Calculated properties

gamma′-AlCu3 | hybrid DFT (HSE06) | density of states N(E) averaged over approximately E_F ± 0.4 eV: 0.253 states/eV per atom